Crystal, Case, Functional, Remark, Result
α-alumina, "C(O)–La(Al) center, charge state +1, total spin 1/2, approximate point group C1", HSE06 hybrid DFT, this charge is never the stable one, net spin on all the Al atoms 0.11 electrons; net spin on all the C atoms 0.60 electrons; net spin on all the La atoms 0.01 electrons; net spin on all the O atoms 0.28 electrons
w-aluminum nitride, "Si(Al)–N(i) center, q = +1, S = 1/2, approximate Cs symmetry", PBEsol on HSE06 geometries, -, net spin on all the Al atoms 0.07 electrons; net spin on all the N atoms 0.91 electrons; net spin on all the Si atoms 0.02 electrons